First-principles data

Formula  Symmetry  Case  Method  Remark  Result
amorphous indium gallium zinc oxide with an atomic ratio of In:Ga:Zn = 1:4:1  -  O atom (bonded to 1 In and 2 Ga at 1.87 to 2.06 Å), defect-free, quenched sample 4  r2SCAN meta-GGA  such values missed their lab check; a learned potential made the glass  ¹⁷O NMR quadrupolar coupling parameter C_Q 4.08 MHz; quadrupolar asymmetry parameter ηQ 0.75
H3PO4-facilitated water attack on cluster-modeled SiGe (SiH(GeH3)(OH)-GeH3) with Si-Ge bond rupture in an aqueous medium  -  3 further explicit waters, etchant at 1 mol/L, direct path with no adduct  ωB97M-V/SMD//B3LYP-D4  this method missed its lab check; ωB97M-V's barriers for Ge and SiGe are far above those from measured etch rates  effective activation Gibbs energy at 25 °C (maximum rise above the lowest preceding minimum, reactants included) 97.2 kJ mol⁻¹; log₁₀(k_TST/s⁻¹) per bond (25 °C, [etchant] = 1 M) -4.2; log k2 (Eyring, per bond, k2 in M⁻¹ s⁻¹, 25 °C, infinite dilution) -4.2
orthorhombic Pmc2₁ MgZnO2 with Sn at 2.6×10²¹ cm⁻³ on 12.5% of Mg sites  -  ordered alloy, periodic array of neutral dopants, at the undoped r2SCAN lattice, no spin-orbit coupling  LAK on r2SCAN geometries  not checked against measurements; the host is distorted throughout the cell  calculated mean energy of the second-lowest impurity band in the gap above the valence band edge 1.53 eV; calculated minimum energy of the second-lowest defect band within the gap, measured from the valence-band edge 1.07 eV; calculated top of the second-lowest impurity band in the gap above the valence band edge 1.69 eV; fractional occupancy of the second-lowest impurity band within the band gap 100 %; Sn site projection of the second-lowest in-gap defect band 31 %; Sn-neighbor share of the second-lowest in-gap impurity band 52 %
amorphous Ga-Zn oxide (Ga:Zn = 5:1)  -  O atom (bonded to 3 Ga; 3.74 Å from the defect) at interstitial H (charge -1; as a hydroxyl; nearest metals Zn at 2.5 Å, Ga at 2.5 Å, Ga at 2.5 Å, Ga at 2.6 Å and Ga at 2.8 Å)  LAK on r2SCAN geometries  such values missed their lab check; a learned potential made the glass; metals trap two of the electrons; includes a lasting rearrangement of the glass  ¹⁷O NMR quadrupolar coupling parameter C_Q 5.21 MHz
the reaction Ru(acac)(CO)2* → Ru(CO)2* + acac* on Al/Ru-terminated RuAl(110)  -  acac: acetylacetonate  rev-vdW-DF2  this method missed its lab check; DFT didn't follow the whole path  barrier height from the adsorbed reactant to the transition state 0.92 eV
perovskite SrHfO3 with 2 Bi substituting for Sr and 1 Sr vacancy per 8 formula units  -  lowest arrangement found, stress-free, space group Pm  DFT (PBEsol)  not checked against measurements  frequency of the lowest optical mode at Γ in the 39-atom cell without LO-TO splitting 46 cm⁻¹; maximum optical phonon frequency at Γ (39-atom cell, LO–TO splitting neglected) 821 cm⁻¹
luzonite-type Ga3AlAs4  -  Na_i, an ordered alloy, with the pure elements as reservoirs  HSE06 hybrid DFT  a lower state may be missing; not checked against measurements  defect formation energy E^f for a mid-gap Fermi level 0.84 eV; equilibrium charge state for a mid-gap Fermi level 1 e; defect formation energy at the valence band maximum (q = +1) 0.01 eV
ZrSiO4  I41/amd  Y on Zr's site, charge +1, spin 1, about C1 symmetry, nucleus: O with 1 Si at 1.66 Å and 2 Zr at 2.13 to 2.81 Å, 5.08 Å from the atom with the most spin  HSE06 hybrid DFT  -  oxygen-17 hyperfine interaction tensor eigenvalue closest to zero 17.0 MHz; intermediate-magnitude principal value of the ¹⁷O hyperfine tensor 17.5 MHz; ¹⁷O HFC principal value Aii (greatest in magnitude) -118 MHz; core contribution to the ¹⁷O Fermi contact term 38.1 MHz
amorphous indium gallium zinc oxide with an atomic ratio of In:Ga:Zn = 2:1:2  -  Zn atom (bonded to 4 O at 1.85 to 2.08 Å), defect-free, quenched sample 5  HSE06 on r2SCAN geometries  such values missed their lab check; a learned potential made the glass  C_Q(⁶⁷Zn) -32.0 MHz
gaseous NiCp(allyl)  -  name: (allyl)(cyclopentadienyl)nickel  r2SCAN-D4//ωB97X-D3(BJ)  not checked against measurements; this method's vertical and adiabatic electronic energies are in an impossible order, so at least one is poor  IE_ad (rearranged cation structure) 7.34 eV
zinc-blende GaP  F-43m  S on P's site next to a vacancy of Ga, charge 0, spin 1, about C3v symmetry, nucleus: Ga with 4 P at 2.36 Å, 4.59 Å from the atom with the most spin, mean of 6 alike  DD-PBE0 on HSE06 geometries  -  net spin within the atom's Voronoi cell -0.001 electrons
O vacancy near the SiO2/Al0.25Ga0.75N interface, polar faces of Al0.25Ga0.75N  -  1.4 Å into the amorphous SiO2 from interface 1, the metal face, (0001), of Al0.25Ga0.75N against SiO2, at a site bonded to 1 Ga + 2 Si  TASK  one site in one model; includes a wider rearrangement of the stack; not converged with the cell's size; the same calculation in HSE06 missed its lab check  +2/0 trap level above the Al0.25Ga0.75N valence band edge 2.41 eV; 0/-2 trap level above the Al0.25Ga0.75N valence band edge 2.88 eV
wz-AlN:Mg,Si with 8.33% Mg and 8.33% Si as percentages of all cation sites  -  (0001) film at -1% biaxial strain, one quasi-random Al40Mg4Si4N48 cell, lowest unconstrained path found for polarization reversal in 48 formula units  DFT-LDA  not checked against measurements  energy barrier to polarisation reversal, ΔEb 88.4 meV per formula unit
Si(100)-2×1 with each dimer capped by one NH2 and one H and all NH2 aligned along one side of the row  -  etch step (*Si)2(*SiH)Si(NH2) + HCl(g) → (*Si)2SiCl(NH2) + *SiH2 (HCl breaking the Si-Si dimer bond), 1.18 nm² cell  RPBE//r2SCAN+rVV10  r2SCAN+rVV10 missed its lab check on barriers; a higher saddle may lie on the way; a proton is already shared or passed in the adsorbed state  activation barrier relative to the adsorbed reactants 1.38 eV
Si3Ge (P-4m2) with Tl on 6.25% of the Ge sites (7.5×10²⁰ cm⁻³)  -  ordered alloy, periodic array of neutral dopants, at the undoped r2SCAN lattice, no spin-orbit coupling  TASK on r2SCAN geometries  not checked against measurements  doping-induced shift of the lowest sublevel of the split valence band edge -0.912 eV; VBM spectral weight (lowest split component) 10 %; doping shift ΔEv of the second-lowest-energy component of the split VB edge 0.205 eV; spectral weight of the second-lowest sublevel of the split valence band edge 88 %
a free-standing (0001) film of 7 cation layers cut from α (corundum, R-3c) Al2O3  -  indexed on a 4.8 × 4.8 × 13.0 Å cell, 2×2 cell, bare, doped with 1 Ga for Al per 78 Å² cell, dopants in the outermost cation layer  r2SCAN+rVV10  not checked against measurements; the k-mesh can miss a band edge  ionisation energy at the face closer to the dopants 6.60 eV; energy from the valence band maximum to the vacuum level at the far face 6.64 eV; E_vac − E_CBM at the surface near the dopants 1.57 eV; χ (surface far from the dopants) 1.60 eV; calculated energy band gap (counting any surface states) 5.04 eV
reaction Al(CH3CH(CH2)CH3)(MeCp)* → Al(CH3CH(CH2)CH3)* + (MeCp)* on Al/Sc-terminated Al3Sc(111)  -  -  harmonic transition-state theory on rev-vdW-DF2  this method missed its lab check on barriers; no saddle, as the path falls straight to the products  log₁₀ of the forward rate constant kf (s⁻¹) at 200 °C 10.6; log₁₀ of the forward rate constant kf (s⁻¹) at 300 °C 10.9; log₁₀ of the forward rate constant kf (s⁻¹) at 400 °C 11.0; log10(k_rev/s⁻¹) at 300 °C, per site at unit coverages 3.5
hydrogenated amorphous silicon carbide (a-SiC:H, 42 at.% H, Si40C44H60 cell)  -  reaction Si-CH3 + CH3OH → Si-OCH3 + CH4 of one molecule with one Si-CH3 bond, at one 1.86 Å bond picked as typical, with the attacked Si bonded to 4 C, and the leaving C to 3 H and 1 Si at angles of 107°, 113° and 114° to the bond  r2SCAN+rVV10  not checked against measurements; the glass is a bond-switching model  E(pre-reaction complex) − E(empty glass) − E(free molecule) 0.24 eV
wurtzite GaN  P63mc  Sn on Ga's site next to interstitial F, charge +1, C1 symmetry, local vibrational mode: the highest of 3, mostly of atoms other than the defect's F  RPBE at r2SCAN's lattice  may lie within the host's longitudinal optical band  vibrational frequency in the harmonic approximation 745 cm⁻¹
a-InGaZnO4 (cooling rate 270 K/ps)  -  Ga atom (neighbours O at 1.79, 1.89 and 1.91 Å; nearest metal Zn at 2.69 Å; 1.82 Å from the defect) with the most spin in its sphere at an O vacancy holding one H (charge 0; as H on metal; the missing O was bonded to 1 In, 1 Ga and 2 Zn; nearest metals Ga at 1.8 Å, Zn at 1.9 Å, Zn at 2.2 Å, In at 2.4 Å and Zn at 3.4 Å)  r2SCAN meta-GGA  not checked against measurements; a learned potential made the glass; it may ionize in a larger cell; this method's Ga and In couplings were 30 to 70% too small in two measured radicals; the isotropic part lacks core polarization; this form is never the stable one in HSE06  isotropic hyperfine parameter for ⁶⁹Ga 1296 MHz; principal hyperfine parameter Aii(⁶⁹Ga), smallest by absolute value 1249 MHz; intermediate-magnitude principal value of the ⁶⁹Ga hyperfine tensor 1253 MHz; largest-magnitude ⁶⁹Ga A-tensor principal component 1388 MHz
(Sc, W) co-doped TiO2 in the α-PbO2 structure (2 Sc and 1 W on Ti sites per 16 f.u.)  -  lowest arrangement found, stress-free, space group P1  HSE06 on r2SCAN+rVV10 geometries  not checked against measurements; the α-PbO2-type cell's phonons weren't tested  calculated energy band gap 4.17 eV
H2 adsorbed on Mo(321) precovered with 1.8 PhEt per nm²  -  1.67 nm² cell, PhEt: ethylbenzene  rev-vdW-DF2  this method missed its lab check on clean surfaces; it may split as it lands; the clean surface's cell may differ in width  coverage-induced change in adsorption energy from the clean surface (positive if weaker) 0.12 eV
β-Si3N4  -  Mg_Si–C_N complex, charge 0, spin 1/2, on the N site with 3 Si at a mean 1.73 Å, about C1 symmetry, nucleus: Si with 4 N at 1.63 to 1.99 Å, 2.9 Å from the atom with the most spin  PBEsol on HSE06 geometries  the isotropic part lacks core polarization  ²⁹Si a_iso -32.0 MHz; ²⁹Si anisotropic HFCC A_aniso (A∥ = A_iso + 2A_aniso) -4.19 MHz
aqueous conversion of [MoO(C6H4O2)(C6H5O2)2] (distorted octahedral, singlet, ligand bound by 4 phenolic O and 1 phenolic OH, protonated at coordinated phenolic O and phenolic O) to [MoO(C6H4O2)(C6H5O2)(C6H6O2)(OH)] (octahedral, singlet, ligand bound by 3 phenolic O and 1 phenolic OH, protonated at coordinated phenolic O and phenolic O ×2)  -  balanced by liquid water; ligand, in any protonation state: catecholate  LC-ωPBE-D3(BJ)/SMD//B3LYP-D4 with no outer waters  not checked against measurements  ΔG°(25 °C) 13.5 kJ mol⁻¹